Simulation summary

Q: What does rev-vdW-DF2 give for Rh(100) with adsorbed CHC(O)O?
A: The shortest bond from adsorbate C to surface Rh is 2.04 Å, the shortest bond from adsorbate O to surface Rh is 2.08 Å, the C-H bond length within the adsorbate is 1.10 Å, the C-C bond length within the adsorbate is 1.48 Å and the longest C-O bond length within the adsorbate is 1.40 Å.